Calculated properties

transition-state theory on rev-vdW-DF2//r2SCAN+rVV10 run on dried amorphous SiO2, with strained, exposed Si and 1.4 free OH per nm², reaction HfCp(NMe2)3 → Hf(C5H5)(NMe2)2* + NMe2* (opening one of the surface's Si-O bonds; HfCp(NMe2)3 = (cyclopentadienyl)tris(dimethylamido)hafnium), 1.45 nm² cell, gas at 10 Pa (remark: this method missed its lab check on sticking probabilities; a lower path may exist; an unconfirmed saddle; one patch of a glass that a learned potential made; the adsorbed molecule has a nearly broken bond; the slab has a lower form; with estimated vibrations) finished: E_a(from adsorbed state, 250 °C) in the Arrhenius rate law = 1.21 eV, log10(k/s⁻¹) from the adsorbed state at 250 °C = 5.0
r2SCAN + T-matrix and Boltzmann transport run on rhombohedral GaInO₄Zn [R3m], O-site P, ordered model, off-center P at the O site with 3 Ga and 1 Zn neighbors, q = +1, without phonon-carrier scattering, isotropic average (remark: this method missed its lab check on dopants that give free carriers; the defect's scattering is probably a little low; the real, disordered material conducts heat much less well) finished: defect concentration for a 10% reduction in lattice thermal conductivity at room temperature = 2.8e+19 per cm³, defect concentration for a 50% reduction in lattice thermal conductivity at room temperature = 5.5e+20 per cm³